Formula; Symmetry; Case; Method; Remark; Binding energy of interstitial chlorine to the vacancy excluding ZPE (positive for attraction) [eV]; E_b(Cl–vacancy) for interstitial Cl (positive = bound, incl. r²SCAN ZPE) [eV]
ruthenium metal; P63/mmc; Cl–vacancy complex, Cl in 9-fold Ru coordination; r2SCAN+rVV10 on rescaled r2SCAN geometries; "not checked against measurements; the small cell strains the interstitial, raising its energy"; 6.18; 6.21
CoAl; Pm-3m; Cl trapped at a vacancy of Al, Cl next to 8 Co and 1 Al; PBEsol on rescaled r2SCAN geometries; "not checked against measurements; run without spin, though r2SCAN would give the crystal moments; the small cell strains the interstitial, raising its energy"; 5.38; 5.41